DFT results

At the DFT (r2SCAN) level, a neutral Mo-on-W antisite defect in NbWMo2 [Fm-3m] (32-atom cell, from the pure elements) shows an E_f of 0.08 eV.

At the optPBE-vdW level, the neutral Si vacancy (site 12 of 13) in ordered Sn0.1875Si0.8125 [Cm] (48-atom cell, Si-rich) (remark: doubtful: it includes the strain energy of another functional's geometry) shows an E_f of 0.49 eV.

At the rVV10 level, the neutral Ga vacancy (next to 1 In and 3 Se) in ordered In0.25Ga0.75Se0.75S0.25 [R3m] (32-atom cell, from the pure elements) shows an E_f of 2.29 eV.

At the DFT (r2SCAN) level, a neutral O interstitial in KPO2F2 [Pnma] (24-atom cell, from the pure elements) shows an E_f of 1.97 eV.

At the optB86b-vdW level, a neutral O self-interstitial in ordered Ge0.75Si0.25O2 [C2] (24-atom cell, from the pure elements) (remark: doubtful: it includes the strain energy of another functional's geometry) shows an E_f of 1.64 eV.

According to PET-OMat-S (machine-learned potential), a neutral Ca vacancy in Ca2LaAlN [P4/mmm] (30-atom cell, from the pure elements) has an E_f of 2.00 eV.

At the SevenNet-l3i5 (machine-learned potential) level, a neutral Al-on-As antisite (site 1 of 4) in Ga2Al5BAs8 [Fmm2] (32-atom cell, from the pure elements) shows an E_f of 2.38 eV.

At the r2SCAN+D3(BJ)+SOC level, the neutral Te vacancy (site 3 of 4) in Cd2HgSeTe2 [P3m1] (36-atom cell, from the pure elements) (remark: doubtful: it includes the strain energy of another functional's geometry) shows an E_f of 1.63 eV.

At the hybrid DFT (HSE06) level, a neutral Ga vacancy (site 3 of 5) in InGa5AlSb7 [Cm] (42-atom cell, from the pure elements) (remark: doubtful: it includes the strain energy of another functional's geometry) shows an E_f of 2.86 eV.

At the hybrid DFT (HSE06) level, a neutral Mn-on-Pt antisite defect in Nb2Mn3Pt [R-3m] (24-atom cell, from the pure elements) (remark: doubtful: it includes the strain energy of another functional's geometry) shows an E_f of -8.32 eV.

At the DFT (PBEsol) level, the neutral Sn vacancy (site 1 of 6) in ordered Sn0.6Si0.4 [Cm] (30-atom cell, Si-rich) shows an E_f of 1.15 eV.

According to TM, a neutral Au interstitial in AuAg5Te8 [I-4] (28-atom cell, from the pure elements) (remark: doubtful: it includes the strain energy of another functional's geometry) has an E_f of 0.47 eV.